{"formula": "SrTcO₃", "sg": "C2/m", "xc": "HSE06", "computed largest gap near E_F [eV]": 1.632, "computed highest occupied to lowest unoccupied eigenvalue gap [eV]": 1.632}
{"formula": "Rb4CdBr6", "sg": "R-3c", "xc": "rev-vdW-DF2", "computed largest gap near E_F [eV]": 3.122, "computed highest occupied to lowest unoccupied eigenvalue gap [eV]": 3.122}
{"formula": "Pb₃O₄", "sg": "Pbam", "case": "point defect Cu_Pb (site 2 of 2), substitution level 1/12", "xc": "HSE12s", "computed largest gap near E_F [eV]": 2.359, "computed highest occupied to lowest unoccupied eigenvalue gap [eV]": 2.359, "total magnetic moment per cell [μB]": 1, "highest spin magnetic moment among all atomic sites [μB]": 0.800, "experimental value": "undoped Pb3O4 (red lead, P42/mbc): band gap 2.25 eV"}
{"formula": "ordered In₀.₅Ga₀.₁₂₅Al₀.₃₇₅P", "sg": "Cm", "case": "point defect V_In⁰ (site 3 of 3), supercell size: 32 atoms", "xc": "BEEF-vdW", "remark": "doubtful: the moment doesn't fit the electron count, so bands are partly filled on this k-mesh", "computed largest gap near E_F [eV]": 0.497, "computed highest occupied to lowest unoccupied eigenvalue gap [eV]": 0.000}
{"formula": "ordered Ga₀.₇₅Al₀.₂₅As₀.₅Sb₀.₅", "sg": "Pm", "xc": "HSE06", "computed largest gap near E_F [eV]": 0.410, "computed highest occupied to lowest unoccupied eigenvalue gap [eV]": 0.410}
{"formula": "Sr₄RuGaO₈", "sg": "Cmmm", "case": "point defect Na_Sr (site 2 of 2), dopant: Na, 25%", "xc": "HSE06", "remark": "not the ground state", "computed largest gap near E_F [eV]": 1.402, "computed highest occupied to lowest unoccupied eigenvalue gap [eV]": 0.000, "total magnetic moment per cell [μB]": 1.998, "highest spin magnetic moment among all atomic sites [μB]": 1.533}
{"formula": "Ba8AgAs5", "sg": "I-4", "case": "neutral Ba vacancy (site 2 of 2), 28-atom cell", "xc": "HSE06", "computed largest gap near E_F [eV]": 1.067, "computed highest occupied to lowest unoccupied eigenvalue gap [eV]": 1.067}
{"formula": "In4AlN5", "sg": "Cm", "xc": "B3LYP", "computed largest gap near E_F [eV]": 1.532, "computed highest occupied to lowest unoccupied eigenvalue gap [eV]": 1.532}